First-principles data

When gold replacing hafnium in monoclinic HfO2 (P21/c) (charge -2, spin 1/2, about C1 symmetry, nucleus: Hf with 7 O at 2.05 to 2.29 Å, 3.04 Å from the atom with the most spin) is calculated with PBEsol on HSE06 geometries (remark: hardly checked against measurements for such a metal; the isotropic part lacks core polarization), the ¹⁷⁷Hf Fermi contact hyperfine interaction is -5.00 MHz and the b(¹⁷⁷Hf) in A∥ = a + 2b is -0.25 MHz.